Calculated properties

OFR2 predicts that Mg3Ti5BiO15 (P1) (middle pair) (remark: doubtful: it includes the strain energy of another functional's geometry) has an energy of the pair relative to the two isolated defects of -0.199 eV.
MACE-MPA-0 (machine-learned potential) gives a Ca-on-Sm substitution in SmAu₂Si₂ (I4/mmm, #139) (1 out of 5) a ΔE_sub of 0.74 eV.